Relaxed structures from a DFT study of Gd on Al's site in GaAl7N8 (Cm)

They can include metastable forms and reference structures, such as a clean host or a free molecule. Learned potentials proposed many of the starting structures, and made any amorphous part.

A periodic cell (Al27Ga4GdN32, charge -1, net moment 1 μB), relaxed in DD-RSH-CAM:
64
Lattice="-5.0094 -6.2314 -5.3961 5.0094 -6.2314 5.3961 -5.0098 -6.2314 5.3975" pbc="T T T"
Ga -5.006 -6.229 -5.392
Al -5.069 -7.817 -2.709
N -4.384 -9.351 -1.853
Al -2.484 -9.424 -1.831
N -4.647 -6.254 -1.789
Gd -2.346 -6.295 -1.759
N -6.931 -12.469 0.029
Al -5.019 -12.478 0.025
N -1.945 -9.35 0.005
N -6.951 -9.304 -0.022
Ga -5.007 -9.34 -0.019
Al -0.031 -9.284 -0.021
Ga -0.015 -6.337 0.017
Al -0.004 -3.152 0.006
N -1.916 -3.134 0.01
N -1.921 -6.198 0.401
N -4.382 -10.933 0.872
Al -2.508 -10.915 0.885
N 0.6 -10.858 0.914
Al -7.518 -10.849 0.864
N -4.411 -7.764 0.94
N 0.609 -4.666 0.927
N 0.591 -1.605 0.913
N 0.658 -7.864 1
Al -2.508 -7.813 1.003
Al -2.527 -4.628 1.03
N -6.836 -14.332 2.478
Al -4.946 -10.833 2.645
N -6.798 -10.665 2.558
Al -4.999 -14.08 2.741
N -1.95 -14.044 2.682
N -1.924 -10.891 2.666
Al -0.037 -10.901 2.691
Al -5.01 -7.781 2.723
Al 0.003 -7.814 2.738
Al -0.003 -4.689 2.701
N -1.89 -7.829 2.778
N -1.887 -4.642 2.791
N -4.395 -12.407 3.503
N -4.386 -15.635 3.607
Al -2.518 -15.569 3.616
Al -2.481 -12.456 3.583
Al -2.519 -9.378 3.591
N 0.632 -9.376 3.579
N -4.401 -9.322 3.611
Al 2.528 -9.301 3.586
N -4.371 -6.239 3.568
Al -2.478 -6.234 3.611
N 0.576 -6.245 3.618
Al 2.478 -6.247 3.614
N -1.962 -9.423 5.344
N -1.954 -12.477 5.417
Al -0.059 -12.471 5.426
Ga -0.018 -9.36 5.411
N 3.058 -6.244 5.4
Al -2.52 -7.87 6.216
Al -2.492 -14.026 6.337
Al -2.525 -10.931 6.315
N 0.584 -10.942 6.34
N 0.616 -7.772 6.314
Al 2.489 -7.799 6.293
N -1.888 -13.98 8.127
N -1.906 -10.983 8.11
Al -0.011 -10.927 8.115

A periodic cell (Al27Ga4GdN32, charge +1, net moment 1 μB), relaxed in DD-RSH-CAM:
64
Lattice="-5.0094 -6.2314 -5.3961 5.0094 -6.2314 5.3961 -5.0098 -6.2314 5.3975" pbc="T T T"
Al -5.074 -7.812 -2.706
Gd -2.412 -6.133 -1.858
Al -2.485 -9.408 -1.817
N -4.382 -9.337 -1.845
N -4.65 -6.233 -1.796
N -6.92 -12.469 0.036
N -6.95 -9.3 -0.034
Ga -4.998 -9.331 -0.019
N -1.905 -9.34 -0.004
Al -0.004 -9.344 0.002
N -1.909 -3.143 -0.001
Al 0.007 -3.125 0.009
Ga 0.041 -6.237 0.073
N -1.885 -6.243 0.247
Al -7.548 -10.855 0.752
N -4.369 -10.933 0.87
Al -2.492 -10.908 0.863
N 0.604 -10.884 0.933
N -4.402 -7.757 0.929
N 0.625 -7.848 0.941
N 0.62 -4.628 0.943
N 0.606 -1.598 0.929
Al -2.504 -7.818 0.975
Al -2.509 -4.668 0.992
N -6.746 -10.509 2.468
N -6.827 -14.232 2.585
Al -4.962 -14.088 2.663
N -1.959 -14.037 2.68
N -1.982 -10.894 2.676
Al -0.094 -10.894 2.69
Al -4.822 -10.84 2.654
Al -4.995 -7.772 2.71
Al -0.004 -7.8 2.71
Al 0.002 -4.67 2.716
N -1.89 -7.815 2.751
N -1.892 -4.659 2.76
N -4.404 -15.604 3.613
Al -2.522 -15.571 3.588
N -4.482 -12.458 3.55
Al -2.497 -12.472 3.597
N 0.622 -9.375 3.557
N -4.394 -9.317 3.615
Al -2.508 -9.346 3.609
Al 2.486 -9.203 3.633
N -4.368 -6.234 3.57
Al -2.479 -6.242 3.604
N 0.585 -6.241 3.598
Al 2.486 -6.221 3.598
N -1.966 -12.467 5.414
Al -0.065 -12.468 5.426
N -1.949 -9.392 5.373
Ga -0.008 -9.371 5.4
Ga -5.009 -6.249 5.394
Al 0.006 -6.24 5.397
N 3.062 -6.245 5.387
Al -2.509 -14.017 6.312
N 0.606 -10.95 6.329
Al -2.508 -10.911 6.32
Al -2.507 -7.855 6.259
N 0.626 -7.771 6.285
Al 2.501 -7.794 6.287
N -1.886 -13.977 8.097
N -1.894 -10.952 8.103
Al 0 -10.924 8.112

A periodic cell (Al27Ga4GdN32, charge +1, atomic moments summing to 0.8 μB), relaxed in HSE06 with forces of up to 0.30 eV/Å left:
64
Lattice="-5.0094 -6.2314 -5.3961 5.0094 -6.2314 5.3961 -5.0098 -6.2314 5.3975" pbc="T T T"
Al -5.064 -7.801 -2.719
N -4.382 -9.33 -1.851
Al -2.488 -9.402 -1.833
N -4.616 -6.23 -1.801
Gd -2.398 -6.23 -1.676
N -6.917 -12.461 0.014
N -6.958 -9.313 -0.032
Ga -5.016 -9.341 -0.025
N -1.906 -9.327 -0.019
N -1.906 -3.133 -0.019
N -1.807 -6.23 0.457
Al -7.513 -10.868 0.852
N -4.379 -10.928 0.877
Al -2.502 -10.91 0.867
N 0.607 -10.872 0.913
N 0.628 -7.846 0.935
N -4.403 -7.75 0.911
N 0.628 -4.614 0.935
N 0.607 -1.588 0.913
Al -2.534 -7.897 1.022
Al -2.534 -4.563 1.022
N -6.833 -14.203 2.574
Al -4.965 -14.079 2.646
Al -4.965 -10.844 2.646
N -6.833 -10.72 2.574
N -1.952 -14.033 2.666
N -1.952 -10.89 2.666
Al -0.055 -10.891 2.677
Al -5.012 -7.772 2.707
Al 0.013 -7.795 2.714
Al 0.013 -4.665 2.714
N -1.884 -7.808 2.757
N -1.884 -4.652 2.757
N 0.627 -9.361 3.545
N -4.407 -15.598 3.595
Al -2.523 -15.557 3.602
N -4.477 -12.461 3.551
Al -2.497 -12.461 3.57
Al -2.523 -9.366 3.601
N -4.407 -9.325 3.595
Al 2.521 -9.29 3.563
N -4.37 -6.23 3.555
Al -2.484 -6.23 3.616
N 0.589 -6.23 3.588
Al 2.491 -6.23 3.588
Al -5.004 -15.581 5.388
Ga -4.848 -12.462 5.45
N -1.972 -12.461 5.399
Al -0.081 -12.462 5.408
N -1.948 -9.379 5.364
Ga -0.006 -9.35 5.37
Al -5.004 -9.342 5.387
Ga -5.004 -6.23 5.386
Al -0.001 -6.23 5.387
N 3.068 -6.23 5.375
Al -2.504 -7.824 6.248
Al -2.492 -14.026 6.312
Al -2.492 -10.897 6.312
N 0.607 -10.942 6.307
N 0.63 -7.763 6.273
Al 2.507 -7.781 6.263
N -1.893 -13.979 8.093
N -1.893 -10.944 8.093
Al -0.002 -10.919 8.103

A periodic cell (Al27Ga4GdN32), relaxed in HSE06 with forces of up to 0.12 eV/Å left:
64
Lattice="-5.0094 -6.2314 -5.3961 5.0094 -6.2314 5.3961 -5.0098 -6.2314 5.3975" pbc="T T T"
Al -5.082 -7.807 -2.712
Al -2.475 -9.408 -1.822
N -4.376 -9.328 -1.844
N -4.678 -6.23 -1.798
Gd -2.459 -6.232 -1.803
N -6.915 -12.461 0.026
N -6.951 -9.298 -0.036
Ga -5.007 -9.33 -0.013
N -1.902 -9.329 -0.006
N -1.902 -3.13 -0.006
Ga 0.047 -6.23 0.06
N -1.862 -6.23 0.282
N -4.377 -10.927 0.878
Al -2.502 -10.898 0.873
N 0.614 -10.873 0.925
Al -7.5 -10.848 0.852
N -4.397 -7.75 0.926
N 0.629 -7.841 0.94
N 0.628 -4.619 0.94
N 0.614 -1.587 0.925
Al -2.495 -7.81 0.984
Al -2.494 -4.65 0.985
N -6.803 -14.256 2.556
N -6.803 -10.666 2.557
Al -4.954 -14.077 2.658
N -1.962 -14.036 2.671
N -1.962 -10.887 2.671
Al -0.073 -10.885 2.684
Al -4.954 -10.845 2.658
Al -5.005 -7.774 2.711
Al 0.005 -7.796 2.712
Al 0.005 -4.664 2.713
N -1.888 -7.812 2.759
N -1.888 -4.647 2.759
N -4.402 -15.602 3.609
Al -2.521 -15.567 3.597
N -4.46 -12.461 3.552
Al -2.498 -12.461 3.587
Al -2.521 -9.355 3.597
N 0.633 -9.364 3.552
N -4.402 -9.321 3.609
Al 2.535 -9.283 3.574
N -4.366 -6.23 3.566
Al -2.474 -6.23 3.612
N 0.588 -6.23 3.595
Al 2.491 -6.23 3.598
Al -5.004 -15.574 5.399
N -1.964 -12.461 5.413
Al -0.072 -12.461 5.424
N -1.942 -9.393 5.36
Ga 0.002 -9.361 5.383
Al -5.004 -9.349 5.399
Ga -4.998 -6.23 5.395
Al 0.002 -6.23 5.395
N 3.07 -6.23 5.388
Al -2.491 -7.844 6.248
Al -2.502 -14.017 6.317
Al -2.502 -10.906 6.317
N 0.612 -10.941 6.322
N 0.633 -7.765 6.274
Al 2.507 -7.793 6.269
N -1.89 -13.969 8.102
N -1.89 -10.954 8.102
Al 0.004 -10.917 8.107

A periodic cell (Al27Ga4GdN32, charge +1, atomic moments summing to 0.8 μB), relaxed in HSE06:
64
Lattice="-5.0094 -6.2314 -5.3961 5.0094 -6.2314 5.3961 -5.0098 -6.2314 5.3975" pbc="T T T"
Al -5.064 -7.808 -2.703
Gd -2.4 -6.129 -1.863
Al -2.489 -9.406 -1.81
N -4.385 -9.34 -1.844
N -4.615 -6.232 -1.797
N -6.919 -12.469 0.037
N -6.948 -9.299 -0.033
Ga -4.999 -9.331 -0.019
N -1.905 -9.343 -0.002
Al -0.005 -9.345 0.002
N -1.909 -3.143 -0.001
Al 0.005 -3.126 0.01
Ga 0.034 -6.239 0.067
N -1.893 -6.246 0.227
Al -7.544 -10.856 0.765
N -4.374 -10.931 0.871
Al -2.492 -10.909 0.868
N 0.604 -10.884 0.931
N -4.402 -7.759 0.928
N 0.624 -7.845 0.938
N 0.619 -4.633 0.938
N 0.605 -1.596 0.927
Al -2.506 -7.822 0.969
Al -2.51 -4.667 0.985
N -6.756 -10.521 2.479
N -6.836 -14.22 2.598
Al -4.966 -14.087 2.667
N -1.952 -14.034 2.683
N -1.975 -10.898 2.68
Al -0.085 -10.897 2.691
Al -4.84 -10.841 2.657
Al -4.995 -7.771 2.71
N -1.892 -7.813 2.748
Al -0.005 -7.798 2.709
Al 0.001 -4.673 2.714
N -1.893 -4.662 2.755
N -4.404 -15.604 3.613
Al -2.521 -15.573 3.586
N -4.485 -12.459 3.552
Al -2.504 -12.472 3.597
N 0.619 -9.373 3.559
N -4.397 -9.317 3.615
Al -2.508 -9.347 3.607
Al 2.486 -9.212 3.631
N -4.37 -6.233 3.573
Al -2.48 -6.242 3.607
N 0.585 -6.241 3.598
Al 2.484 -6.22 3.6
N -1.956 -12.464 5.407
Al -0.054 -12.468 5.42
N -1.948 -9.389 5.375
Ga -0.009 -9.37 5.4
Ga -5.011 -6.247 5.395
Al 0.004 -6.242 5.397
N 3.062 -6.245 5.389
Al -2.507 -14.011 6.308
Al -2.507 -10.913 6.317
N 0.606 -10.947 6.328
Al -2.509 -7.848 6.263
N 0.624 -7.773 6.287
Al 2.503 -7.797 6.289
N -1.886 -13.976 8.095
N -1.895 -10.95 8.102
Al -0.001 -10.923 8.111

A periodic cell (Al27Ga4GdN32, charge -2), relaxed in HSE06 with forces of up to 0.23 eV/Å left:
64
Lattice="-5.0094 -6.2314 -5.3961 5.0094 -6.2314 5.3961 -5.0098 -6.2314 5.3975" pbc="T T T"
Al -5.036 -7.817 -2.722
N -4.385 -9.365 -1.879
Al -2.49 -9.412 -1.829
N -4.597 -6.257 -1.797
Gd -2.304 -6.28 -1.731
Ga -5.014 -9.336 -0.05
Ga -0.108 -6.547 -0.104
N -6.935 -12.466 0.03
Al -5.022 -12.478 0.044
N -1.953 -12.475 0.015
Ga 0.001 -12.456 0.006
N -1.961 -9.354 0.01
N -6.946 -9.301 -0.022
Al -0.042 -9.22 -0.04
Al -0.008 -3.191 0.002
N -1.921 -3.13 0.02
N -2.053 -6.188 0.432
N -4.385 -10.905 0.834
Al -2.507 -10.913 0.897
N 0.599 -10.851 0.898
Al -7.525 -10.844 0.862
N -4.435 -7.782 0.946
N 0.579 -4.736 0.885
N 0.588 -1.616 0.891
Al -2.535 -7.821 1.012
Al -2.559 -4.608 1.047
N 0.704 -7.906 1.086
N -6.857 -14.301 2.494
Al -4.935 -10.81 2.61
N -6.803 -10.66 2.562
N -1.91 -14.048 2.681
N -1.87 -10.863 2.663
Al 0.002 -10.891 2.687
Al -5.012 -7.778 2.732
Al -0.003 -4.716 2.666
Al -5.006 -14.027 2.844
N -1.891 -7.83 2.79
Al 0.005 -7.822 2.77
N -1.882 -4.638 2.799
N -4.263 -12.336 3.334
N -4.368 -15.649 3.598
Al -2.509 -15.562 3.615
Al -2.435 -12.44 3.558
Al -2.516 -9.382 3.597
N 0.636 -9.381 3.621
N -4.398 -9.314 3.607
Al 2.526 -9.295 3.6
N -4.375 -6.233 3.57
Al -2.479 -6.227 3.607
N 0.571 -6.247 3.637
Al 2.468 -6.243 3.626
N -1.921 -12.485 5.406
Al -0.02 -12.467 5.423
N -1.981 -9.427 5.358
Ga -0.039 -9.349 5.442
Al -2.527 -7.863 6.224
Al -2.473 -14.021 6.35
Al -2.555 -10.962 6.299
N 0.599 -7.775 6.338
Al 2.475 -7.796 6.311
N 0.554 -10.925 6.354
N -1.878 -13.972 8.148
N -1.924 -10.981 8.108
Al -0.027 -10.918 8.121

A periodic cell (Al27Ga4GdN32, charge -1, atomic moments summing to 0.5 μB), relaxed in HSE06 with forces of up to 0.11 eV/Å left:
64
Lattice="-5.0094 -6.2314 -5.3961 5.0094 -6.2314 5.3961 -5.0098 -6.2314 5.3975" pbc="T T T"
Al -5.059 -7.815 -2.708
N -4.386 -9.354 -1.852
Al -2.487 -9.42 -1.828
N -4.616 -6.255 -1.79
Gd -2.338 -6.295 -1.755
N -6.931 -12.469 0.028
Al -5.021 -12.478 0.025
Ga 0.001 -12.46 0.003
N -6.949 -9.307 -0.019
Ga -5.01 -9.341 -0.02
N -1.943 -9.348 0.005
Al -0.03 -9.283 -0.021
Ga -0.025 -6.344 0.008
Al -0.006 -3.155 0.005
N -1.916 -3.132 0.011
N -1.931 -6.196 0.385
Al -7.52 -10.855 0.866
N -4.383 -10.931 0.872
Al -2.506 -10.914 0.887
N 0.598 -10.859 0.91
N -4.411 -7.768 0.939
N 0.606 -4.675 0.921
N 0.589 -1.604 0.909
N 0.658 -7.861 0.998
Al -2.51 -7.814 0.998
Al -2.531 -4.624 1.026
N -6.844 -14.317 2.487
Al -4.952 -10.834 2.646
N -6.807 -10.679 2.567
Al -5.003 -14.076 2.746
N -1.942 -14.04 2.685
N -1.918 -10.893 2.669
Al -0.027 -10.904 2.692
Al -5.011 -7.782 2.723
Al 0.002 -7.814 2.738
Al -0.003 -4.692 2.698
N -1.891 -7.828 2.775
N -1.888 -4.643 2.788
N -4.397 -12.406 3.502
N -4.387 -15.632 3.607
Al -2.516 -15.567 3.616
Al -2.483 -12.456 3.585
Al -2.519 -9.379 3.591
N 0.63 -9.375 3.583
N -4.402 -9.324 3.611
Al 2.526 -9.305 3.591
N -4.373 -6.238 3.57
Al -2.479 -6.233 3.61
N 0.575 -6.246 3.619
Al 2.477 -6.248 3.614
N -1.963 -9.421 5.348
N -1.945 -12.477 5.413
Al -0.047 -12.471 5.422
Ga -0.021 -9.358 5.413
N 3.059 -6.243 5.4
Al -2.524 -7.864 6.218
Al -2.489 -14.025 6.336
Al -2.525 -10.934 6.313
N 0.582 -10.938 6.339
N 0.614 -7.773 6.318
Al 2.49 -7.798 6.295
N -1.888 -13.983 8.126
N -1.908 -10.98 8.109
Al -0.013 -10.925 8.116

A periodic cell (Al27Ga4GdN32, charge +1, atomic moments summing to 0.8 μB), relaxed in DD-RSH-CAM with forces of up to 0.16 eV/Å left:
64
Lattice="-5.0094 -6.2314 -5.3961 5.0094 -6.2314 5.3961 -5.0098 -6.2314 5.3975" pbc="T T T"
Al -5.057 -7.802 -2.719
Al -2.489 -9.402 -1.834
N -4.382 -9.332 -1.849
N -4.614 -6.23 -1.796
Gd -2.4 -6.23 -1.715
N -6.915 -12.461 0.01
N -6.957 -9.318 -0.029
Ga -5.017 -9.343 -0.025
N -1.908 -9.323 -0.015
N -1.908 -3.137 -0.015
N -1.815 -6.23 0.429
Al -7.517 -10.869 0.856
N -4.378 -10.928 0.878
Al -2.502 -10.912 0.868
N 0.604 -10.873 0.912
N -4.406 -7.752 0.912
N 0.629 -7.845 0.935
N 0.629 -4.615 0.935
N 0.605 -1.587 0.912
Al -2.54 -7.892 1.023
Al -2.54 -4.568 1.023
N -6.831 -14.202 2.577
Al -4.964 -14.072 2.646
Al -4.964 -10.851 2.646
N -6.831 -10.72 2.577
N -1.945 -14.033 2.668
N -1.945 -10.889 2.667
Al -0.048 -10.889 2.677
Al -5.01 -7.772 2.709
Al 0.01 -7.798 2.71
Al 0.01 -4.662 2.71
N -1.887 -7.811 2.753
N -1.887 -4.649 2.753
N 0.628 -9.36 3.548
N -4.409 -15.593 3.595
Al -2.523 -15.556 3.605
N -4.465 -12.461 3.553
Al -2.49 -12.461 3.568
Al -2.523 -9.367 3.605
N -4.409 -9.329 3.595
Al 2.52 -9.29 3.563
N -4.372 -6.23 3.555
Al -2.486 -6.23 3.61
N 0.585 -6.23 3.585
Al 2.489 -6.23 3.588
Al -5.002 -15.58 5.391
Ga -4.839 -12.462 5.447
N -1.978 -12.462 5.405
Al -0.084 -12.461 5.414
N -1.948 -9.373 5.367
Al -5.002 -9.342 5.391
Ga -0.007 -9.348 5.371
Ga -5.003 -6.23 5.387
Al 0.003 -6.23 5.389
N 3.067 -6.23 5.376
Al -2.494 -14.035 6.315
Al -2.495 -10.888 6.315
N 0.603 -10.939 6.308
Al -2.508 -7.822 6.252
N 0.631 -7.763 6.275
Al 2.507 -7.779 6.265
N -1.89 -13.979 8.094
N -1.89 -10.944 8.094
Al 0 -10.919 8.105

A periodic cell (Al27Ga4GdN32), relaxed in DD-RSH-CAM with forces of up to 0.16 eV/Å left:
64
Lattice="-5.0094 -6.2314 -5.3961 5.0094 -6.2314 5.3961 -5.0098 -6.2314 5.3975" pbc="T T T"
Al -5.078 -7.807 -2.712
Al -2.475 -9.407 -1.823
N -4.376 -9.33 -1.845
N -4.668 -6.23 -1.798
Gd -2.463 -6.232 -1.804
N -6.915 -12.461 0.025
Al -5.005 -12.461 0.001
N -6.952 -9.3 -0.036
Ga -5.005 -9.331 -0.013
N -1.902 -9.331 -0.005
N -1.903 -3.129 -0.005
Ga 0.045 -6.231 0.058
N -1.868 -6.23 0.272
N -4.377 -10.928 0.882
Al -2.503 -10.9 0.876
N 0.615 -10.871 0.925
Al -7.501 -10.848 0.854
N 0.628 -7.841 0.94
N -4.398 -7.749 0.927
N 0.628 -4.62 0.94
N 0.615 -1.589 0.925
Al -2.496 -7.808 0.982
Al -2.496 -4.652 0.982
N -6.807 -14.25 2.56
N -6.807 -10.673 2.56
Al -4.957 -14.075 2.66
N -1.957 -14.036 2.673
N -1.957 -10.887 2.673
Al -0.069 -10.884 2.684
Al -4.956 -10.848 2.66
Al -5.005 -7.773 2.711
Al 0.004 -7.797 2.712
Al 0.004 -4.663 2.712
N -1.888 -7.811 2.756
N -1.888 -4.649 2.756
N -4.402 -15.601 3.609
Al -2.521 -15.569 3.597
N -4.457 -12.461 3.551
Al -2.498 -12.461 3.586
Al -2.521 -9.354 3.597
N 0.633 -9.362 3.551
N -4.402 -9.322 3.609
Al 2.534 -9.284 3.573
N -4.366 -6.23 3.565
Al -2.475 -6.23 3.611
N 0.589 -6.23 3.595
Al 2.492 -6.23 3.597
Al -5.004 -15.573 5.4
N -1.961 -12.461 5.411
Al -0.068 -12.461 5.424
N -1.943 -9.391 5.36
Ga 0.004 -9.36 5.384
Al -5.004 -9.35 5.4
Ga -4.998 -6.23 5.396
N 3.069 -6.23 5.389
Al -2.492 -7.843 6.25
Al -2.503 -14.017 6.315
Al -2.504 -10.905 6.315
N 0.612 -10.942 6.323
N 0.633 -7.763 6.278
Al 2.506 -7.791 6.272
N -1.89 -13.97 8.1
N -1.89 -10.952 8.1
Al 0.004 -10.918 8.107

A periodic cell (Al27Ga4GdN32, charge -1, atomic moments summing to 0.5 μB), relaxed in DD-RSH-CAM with forces of up to 0.13 eV/Å left:
64
Lattice="-5.0094 -6.2314 -5.3961 5.0094 -6.2314 5.3961 -5.0098 -6.2314 5.3975" pbc="T T T"
Ga -5.008 -6.229 -5.392
Al -5.057 -7.815 -2.707
N -4.385 -9.354 -1.852
Al -2.486 -9.419 -1.828
N -4.611 -6.255 -1.789
Gd -2.342 -6.296 -1.757
N -6.93 -12.47 0.026
Al -5.018 -12.478 0.025
N -1.942 -9.351 0.006
N -6.951 -9.309 -0.018
Ga -5.007 -9.342 -0.018
Al -0.029 -9.286 -0.019
Ga -0.026 -6.336 0.01
Al -0.006 -3.153 0.006
N -1.916 -3.131 0.012
N -1.935 -6.195 0.373
Al -7.519 -10.856 0.869
N -4.384 -10.933 0.877
Al -2.508 -10.915 0.889
N 0.6 -10.859 0.913
N -4.41 -7.766 0.94
N 0.606 -4.671 0.924
N 0.59 -1.606 0.911
N 0.655 -7.86 0.995
Al -2.509 -7.811 0.995
Al -2.532 -4.627 1.023
N -6.848 -14.311 2.49
Al -4.952 -10.838 2.649
N -6.807 -10.686 2.571
Al -5.007 -14.074 2.747
N -1.94 -14.041 2.687
N -1.915 -10.894 2.671
Al -0.025 -10.905 2.693
Al -5.011 -7.782 2.722
Al 0.003 -7.814 2.736
Al -0.003 -4.69 2.699
N -1.891 -7.826 2.771
N -1.888 -4.644 2.785
N -4.397 -12.408 3.506
N -4.388 -15.631 3.607
Al -2.517 -15.57 3.616
Al -2.484 -12.456 3.584
Al -2.518 -9.377 3.59
N 0.632 -9.374 3.58
N -4.402 -9.324 3.61
Al 2.526 -9.306 3.59
N -4.373 -6.239 3.569
Al -2.48 -6.233 3.61
N 0.577 -6.245 3.618
Al 2.478 -6.247 3.612
N -1.963 -9.419 5.347
N -1.943 -12.477 5.413
Al -0.045 -12.471 5.422
Ga -0.018 -9.357 5.411
N 3.057 -6.243 5.4
Al -2.524 -7.865 6.219
Al -2.492 -14.025 6.333
Al -2.526 -10.933 6.311
N 0.581 -10.939 6.341
N 0.613 -7.771 6.321
Al 2.488 -7.797 6.297
N -1.889 -13.985 8.124
N -1.907 -10.979 8.108
Al -0.012 -10.926 8.116

A periodic cell (Al27Ga4GdN32, charge -2), relaxed in DD-RSH-CAM with forces of up to 0.26 eV/Å left:
64
Lattice="-5.0094 -6.2314 -5.3961 5.0094 -6.2314 5.3961 -5.0098 -6.2314 5.3975" pbc="T T T"
Al -5.036 -7.817 -2.72
N -4.385 -9.364 -1.877
Al -2.491 -9.412 -1.83
N -4.591 -6.258 -1.795
Gd -2.305 -6.286 -1.734
Ga -0.106 -6.531 -0.101
N -6.934 -12.466 0.029
Al -5.02 -12.479 0.043
N -1.955 -12.476 0.014
Ga 0.002 -12.456 0.007
N -1.962 -9.357 0.011
N -6.948 -9.303 -0.021
Ga -5.011 -9.336 -0.046
Al -0.043 -9.221 -0.041
Al -0.008 -3.188 0.003
N -1.922 -3.129 0.02
N -2.049 -6.185 0.419
N -4.387 -10.909 0.84
Al -2.51 -10.915 0.899
Al -7.525 -10.845 0.866
N 0.601 -10.85 0.901
N -4.433 -7.779 0.948
N 0.581 -4.728 0.889
N 0.587 -1.616 0.893
Al -2.533 -7.816 1.006
Al -2.559 -4.612 1.044
N 0.7 -7.9 1.079
N -6.864 -14.298 2.493
Al -4.935 -10.815 2.616
N -6.803 -10.67 2.568
N -1.909 -14.049 2.684
N -1.869 -10.865 2.664
Al 0.002 -10.893 2.688
Al -5.012 -7.779 2.731
Al -0.003 -4.713 2.668
Al -5.014 -14.026 2.847
N -1.89 -7.828 2.784
Al 0.007 -7.822 2.765
N -1.882 -4.641 2.795
N -4.267 -12.338 3.349
N -4.369 -15.65 3.596
Al -2.51 -15.566 3.615
Al -2.437 -12.44 3.558
Al -2.514 -9.379 3.595
N 0.637 -9.38 3.615
N -4.398 -9.315 3.606
Al 2.526 -9.299 3.6
N -4.375 -6.235 3.569
Al -2.48 -6.228 3.608
N 0.573 -6.247 3.634
Al 2.471 -6.244 3.624
N -1.922 -12.483 5.407
Al -0.02 -12.467 5.423
N -1.98 -9.425 5.355
Ga -0.035 -9.349 5.44
Al -2.529 -7.864 6.223
Al -2.477 -14.022 6.347
Al -2.555 -10.958 6.298
N 0.598 -7.772 6.341
Al 2.473 -7.795 6.313
N 0.555 -10.927 6.354
N -1.879 -13.976 8.145
N -1.922 -10.98 8.108
Al -0.024 -10.92 8.119

A periodic cell (Al27Ga4GdN32, charge +1, atomic moments summing to 0.8 μB), relaxed in DD-RSH-CAM with forces of up to 0.11 eV/Å left:
64
Lattice="-5.0094 -6.2314 -5.3961 5.0094 -6.2314 5.3961 -5.0098 -6.2314 5.3975" pbc="T T T"
Al -5.062 -7.809 -2.705
Gd -2.412 -6.135 -1.856
Al -2.487 -9.405 -1.814
N -4.383 -9.34 -1.844
N -4.608 -6.232 -1.797
N -6.919 -12.47 0.032
N -6.951 -9.305 -0.03
Ga -4.998 -9.333 -0.018
N -1.906 -9.342 -0.003
Al -0.006 -9.343 0.002
N -1.909 -3.141 0.001
Al 0.005 -3.126 0.009
Ga 0.032 -6.238 0.068
N -1.898 -6.243 0.219
Al -7.55 -10.862 0.756
N -4.373 -10.933 0.877
Al -2.493 -10.908 0.868
N 0.603 -10.882 0.93
N -4.402 -7.758 0.929
N 0.624 -7.845 0.939
N 0.619 -4.632 0.94
N 0.606 -1.598 0.926
Al -2.506 -7.819 0.969
Al -2.511 -4.667 0.985
N -6.757 -10.53 2.481
N -6.84 -14.209 2.6
Al -4.97 -14.084 2.668
N -1.948 -14.034 2.685
N -1.97 -10.897 2.681
Al -0.081 -10.896 2.691
Al -4.831 -10.849 2.661
Al -4.996 -7.772 2.709
N -1.891 -7.813 2.745
Al -0.005 -7.797 2.708
Al 0.001 -4.671 2.714
N -1.893 -4.661 2.753
N -4.405 -15.601 3.612
Al -2.521 -15.572 3.586
N -4.48 -12.462 3.554
Al -2.5 -12.472 3.597
N 0.619 -9.371 3.559
N -4.397 -9.32 3.613
Al -2.508 -9.346 3.607
Al 2.483 -9.207 3.636
N -4.37 -6.234 3.57
Al -2.482 -6.241 3.603
N 0.586 -6.24 3.599
Al 2.486 -6.221 3.597
N -1.955 -12.466 5.409
Al -0.054 -12.467 5.422
N -1.95 -9.387 5.375
Ga -0.009 -9.367 5.402
Ga -5.011 -6.248 5.394
Al 0.006 -6.24 5.398
N 3.06 -6.244 5.388
Al -2.509 -14.014 6.308
Al -2.508 -10.913 6.316
N 0.606 -10.948 6.329
Al -2.509 -7.848 6.263
N 0.625 -7.77 6.291
Al 2.502 -7.793 6.292
N -1.887 -13.982 8.095
N -1.895 -10.948 8.1
Al -0.001 -10.923 8.111
